First-principles data

DFT (r2SCAN) predicts that MnCo2 in I4/mmm, tetragonal has an occupation n_3d per Mn atom of 5.8, a centre of gravity of the occupied Mn 3d states with respect to the Fermi energy of -2.19 eV, an occupation n_3d per Co atom of 7.7 and a centre of gravity of the occupied Co 3d states with respect to the Fermi energy of -2.76 eV.
DFT (r2SCAN) predicts that Sr3In5 in Cmcm, orthorhombic has an occupation n_5s per In atom of 1.2, a centre of gravity of the occupied In 5s states with respect to the Fermi energy of -5.61 eV, an occupation n_5p per In atom of 2.6 and a centre of gravity of the occupied In 5p states with respect to the Fermi energy of -2.11 eV.
DFT (r2SCAN) gives NbPd4In in C2/m, monoclinic an occupation n_5p per In atom of 2.2 and a centre of gravity of the occupied In 5p states with respect to the Fermi energy of -3.61 eV.
DFT (r2SCAN) gives Zr2Ta4C3P3 in C2/c, monoclinic an occupation n_4d per Zr atom of 3.1, an occupation n_5d per Ta atom of 3.9, an occupation n_2p per C atom of 3.3, a centre of gravity of the occupied C 2p states with respect to the Fermi energy of -4.61 eV, an occupation n_3p per P atom of 3.7 and a centre of gravity of the occupied P 3p states with respect to the Fermi energy of -4.13 eV.
DFT (r2SCAN) predicts that Rh4Pt4Sn in I4/mmm has an occupation n_4d per Rh atom of 8.3, a centre of gravity of the occupied Rh 4d states with respect to the Fermi energy of -2.59 eV, an occupation n_5d per Pt atom of 8.9, a centre of gravity of the occupied Pt 5d states with respect to the Fermi energy of -3.57 eV, an occupation n_5s per Sn atom of 1.2 and a centre of gravity of the occupied Sn 5s states with respect to the Fermi energy of -9.05 eV.
DFT (r2SCAN) gives RhIr2 in P4/mmm an occupation n_4d per Rh atom of 8.1, a centre of gravity of the occupied Rh 4d states with respect to the Fermi energy of -3.37 eV, an occupation n_5d per Ir atom of 7.8 and a centre of gravity of the occupied Ir 5d states with respect to the Fermi energy of -3.87 eV.
DFT (r2SCAN) predicts that LaRuGa5 in P4/mmm, tetragonal has an occupation n_4s per Ga atom of 1.1, a centre of gravity of the occupied Ga 4s states with respect to the Fermi energy of -6.07 eV, an occupation n_4p per Ga atom of 1.8 and a centre of gravity of the occupied Ga 4p states with respect to the Fermi energy of -3.09 eV.
DFT (r2SCAN) predicts that Ba2Mg6ZnAl in R-3m, rhombohedral has an occupation n_5p per Ba atom of 6.0, a centre of gravity of the occupied Ba 5p states with respect to the Fermi energy of -14.40 eV, an occupation n_3d per Zn atom of 10, a centre of gravity of the occupied Zn 3d states with respect to the Fermi energy of -7.60 eV, an occupation n_3p per Al atom of 3.9 and a centre of gravity of the occupied Al 3p states with respect to the Fermi energy of -1.85 eV.
r2SCAN+rVV10 gives MgGaBr3 in Pnma, orthorhombic an occupation n_4s per Ga atom of 1.9, a normalized first moment of the occupied Ga 4s projected density of states about the VBM of -3.03 eV, an occupation n_4p per Ga atom of 1.0, an occupation n_4p per Br atom of 5.6 and a normalized first moment of the occupied Br 4p projected density of states about the VBM of -2.58 eV.
DFT (r2SCAN) gives SmRh6Ge4 in P-6m2, hexagonal an occupation n_4p per Ge atom of 2.7 and a centre of gravity of the occupied Ge 4p states with respect to the Fermi energy of -4.08 eV.
DFT (r2SCAN) gives La2Zr3Sn4 in P21/c, monoclinic an occupation n_5d per La atom of 2.3, a centre of gravity of the occupied La 5d states with respect to the Fermi energy of -1.92 eV, an occupation n_4f per La atom of 0.1, a centre of gravity of the occupied La 4f states with respect to the Fermi energy of -1.38 eV, an occupation n_4d per Zr atom of 3.0 and a centre of gravity of the occupied Zr 4d states with respect to the Fermi energy of -1.52 eV.
DFT (r2SCAN) predicts that Nb8Ni2PdSb4 in I-42m has an occupation n_4d per Nb atom of 4.4, a centre of gravity of the occupied Nb 4d states with respect to the Fermi energy of -2.20 eV, an occupation n_3d per Ni atom of 8.7, a centre of gravity of the occupied Ni 3d states with respect to the Fermi energy of -2.67 eV, an occupation n_4d per Pd atom of 9.4 and a centre of gravity of the occupied Pd 4d states with respect to the Fermi energy of -3.53 eV.
r2SCAN+rVV10 predicts that C10H12O4 in P21/c, monoclinic has an occupation n_2p per C atom of 2.7, a normalized first moment of the occupied C 2p projected density of states about the VBM of -4.10 eV, an occupation n_1s per H atom of 0.7, a normalized first moment of the occupied H 1s projected density of states about the VBM of -4.32 eV, an occupation n_2p per O atom of 4.5 and a normalized first moment of the occupied O 2p projected density of states about the VBM of -3.07 eV.
r2SCAN+rVV10 predicts that AlAsS3 in C2/m, monoclinic has an occupation n_3p per Al atom of 1.7, an occupation n_4s per As atom of 1.8, a normalized first moment of the occupied As 4s projected density of states about the VBM of -10.62 eV, an occupation n_4p per As atom of 2.8, an occupation n_3p per S atom of 4.5 and a normalized first moment of the occupied S 3p projected density of states about the VBM of -2.65 eV.
DFT (r2SCAN) gives Ca4AgAuN in Cmcm, orthorhombic an occupation n_4d per Ag atom of 9.9, a centre of gravity of the occupied Ag 4d states with respect to the Fermi energy of -4.94 eV, an occupation n_5d per Au atom of 9.9, a centre of gravity of the occupied Au 5d states with respect to the Fermi energy of -4.49 eV, an occupation n_2p per N atom of 4.9 and a centre of gravity of the occupied N 2p states with respect to the Fermi energy of -2.11 eV.
DFT (r2SCAN) gives SrTiGe2O7 in C2, monoclinic an occupation n_2p per O atom of 5.0 and a normalized first moment of the occupied O 2p projected density of states about the VBM of -2.19 eV.
DFT (r2SCAN) gives Mg3PtBi in P21/m, monoclinic an occupation n_5d per Pt atom of 9.5, a centre of gravity of the occupied Pt 5d states with respect to the Fermi energy of -3.30 eV, an occupation n_6s per Bi atom of 1.9, a centre of gravity of the occupied Bi 6s states with respect to the Fermi energy of -11.34 eV, an occupation n_6p per Bi atom of 4.7 and a centre of gravity of the occupied Bi 6p states with respect to the Fermi energy of -2.81 eV.
DFT (r2SCAN) gives Y6AgSe5 in C2/m, monoclinic an occupation n_4d per Ag atom of 9.7, a centre of gravity of the occupied Ag 4d states with respect to the Fermi energy of -5.66 eV, an occupation n_4d per Y atom of 2.2, an occupation n_4p per Se atom of 4.6 and a centre of gravity of the occupied Se 4p states with respect to the Fermi energy of -4.99 eV.
DFT (r2SCAN) predicts that Y3Ni6Al2 in Im-3m, cubic has an occupation n_4d per Y atom of 2.2, a centre of gravity of the occupied Y 4d states with respect to the Fermi energy of -2.38 eV, an occupation n_3d per Ni atom of 8.9, a centre of gravity of the occupied Ni 3d states with respect to the Fermi energy of -2.01 eV, an occupation n_3p per Al atom of 2.4 and a centre of gravity of the occupied Al 3p states with respect to the Fermi energy of -3.13 eV.
r2SCAN+U predicts that Ac2AlVO6 in C2/m, monoclinic has an occupation n_3d per V atom of 3.1, a normalized first moment of the occupied V 3d projected density of states about the VBM of -2.36 eV, an occupation n_2p per O atom of 4.9 and a normalized first moment of the occupied O 2p projected density of states about the VBM of -3.89 eV.
r2SCAN+U gives UGeCl6 in R-3, rhombohedral an occupation n_6d per U atom of 2.1, an occupation n_5f per U atom of 2.8, a normalized first moment of the occupied U 5f projected density of states about the VBM of -1.27 eV, an occupation n_4s per Ge atom of 1.9, a normalized first moment of the occupied Ge 4s projected density of states about the VBM of -6.36 eV and an occupation n_4p per Ge atom of 1.4.
DFT (r2SCAN) gives Ca2MgPN in P4/mmm, tetragonal an occupation n_3p per P atom of 4.9, a normalized first moment of the occupied P 3p projected density of states about the VBM of -1.85 eV, an occupation n_2p per N atom of 5.0 and a normalized first moment of the occupied N 2p projected density of states about the VBM of -2.41 eV.
r2SCAN+rVV10 predicts that Ba2Ga2As2P in C2/m, monoclinic has an occupation n_5p per Ba atom of 6.0, a centre of gravity of the occupied Ba 5p states with respect to the Fermi energy of -14.31 eV, an occupation n_4s per Ga atom of 1.2, a centre of gravity of the occupied Ga 4s states with respect to the Fermi energy of -7.11 eV, an occupation n_4p per Ga atom of 2.0 and an occupation n_4s per As atom of 1.6.
DFT (r2SCAN) predicts that Sc6Sb2TeSe3 in C2/m, monoclinic has an occupation n_3d per Sc atom of 1.9, a centre of gravity of the occupied Sc 3d states with respect to the Fermi energy of -2.94 eV, an occupation n_5s per Sb atom of 1.6, a centre of gravity of the occupied Sb 5s states with respect to the Fermi energy of -10.03 eV, an occupation n_5p per Sb atom of 4.0 and a centre of gravity of the occupied Sb 5p states with respect to the Fermi energy of -3.04 eV.
DFT (r2SCAN) gives Eu2GaO3F in P4/nmm, tetragonal an occupation n_4p per Ga atom of 0.7, a centre of gravity of the occupied Ga 4p states with respect to the Fermi energy of -7.36 eV, an occupation n_2p per O atom of 4.9, a centre of gravity of the occupied O 2p states with respect to the Fermi energy of -5.73 eV, an occupation n_2p per F atom of 5.6 and a centre of gravity of the occupied F 2p states with respect to the Fermi energy of -7.80 eV.
DFT (r2SCAN) predicts that TmPt2Si2 in I4/mmm, tetragonal has an occupation n_5d per Tm atom of 2.1, a centre of gravity of the occupied Tm 5d states with respect to the Fermi energy of -3.21 eV, an occupation n_5d per Pt atom of 9.0, a centre of gravity of the occupied Pt 5d states with respect to the Fermi energy of -4.45 eV, an occupation n_3p per Si atom of 3.0 and a centre of gravity of the occupied Si 3p states with respect to the Fermi energy of -4.61 eV.
r2SCAN+rVV10 predicts that Na3Cd2NpSe6 in C2/m, monoclinic has an occupation n_4d per Cd atom of 10, a normalized first moment of the occupied Cd 4d projected density of states about the VBM of -7.90 eV, an occupation n_6d per Np atom of 2.5, an occupation n_5f per Np atom of 4.0, a normalized first moment of the occupied Np 5f projected density of states about the VBM of -1.07 eV and an occupation n_4p per Se atom of 4.9.
r2SCAN+U predicts that CuSnTeO6 in C2/c, monoclinic has an occupation n_3d per Cu atom of 9.2, a normalized first moment of the occupied Cu 3d projected density of states about the VBM of -3.43 eV, an occupation n_5s per Sn atom of 0.6, a normalized first moment of the occupied Sn 5s projected density of states about the VBM of -6.58 eV, an occupation n_5p per Sn atom of 0.9 and a normalized first moment of the occupied Sn 5p projected density of states about the VBM of -4.11 eV.
DFT (r2SCAN) predicts that CuPd2Te2 in Ibam has an occupation n_5p per Te atom of 4.2 and a centre of gravity of the occupied Te 5p states with respect to the Fermi energy of -4.11 eV.
r2SCAN+U gives Rb2LiMoF6 in Fm-3m, cubic an occupation n_4p per Rb atom of 6.0, a normalized first moment of the occupied Rb 4p projected density of states about the VBM of -9.30 eV, an occupation n_4d per Mo atom of 3.9, a normalized first moment of the occupied Mo 4d projected density of states about the VBM of -2.48 eV, an occupation n_2p per F atom of 5.7 and a normalized first moment of the occupied F 2p projected density of states about the VBM of -4.00 eV.
DFT (r2SCAN) gives Fe3Rh3Ir2 in Pmmm an occupation n_3d per Fe atom of 6.5, a centre of gravity of the occupied Fe 3d states with respect to the Fermi energy of -3.65 eV, an occupation n_4d per Rh atom of 8.3, a centre of gravity of the occupied Rh 4d states with respect to the Fermi energy of -2.97 eV, an occupation n_5d per Ir atom of 8.0 and a centre of gravity of the occupied Ir 5d states with respect to the Fermi energy of -3.23 eV.
r2SCAN+rVV10 predicts that C20H16N4O4 in P-1 has an occupation n_2p per C atom of 2.5, a normalized first moment of the occupied C 2p projected density of states about the VBM of -6.05 eV, an occupation n_1s per H atom of 0.6, a normalized first moment of the occupied H 1s projected density of states about the VBM of -7.35 eV, an occupation n_2p per O atom of 4.7 and a normalized first moment of the occupied O 2p projected density of states about the VBM of -4.18 eV.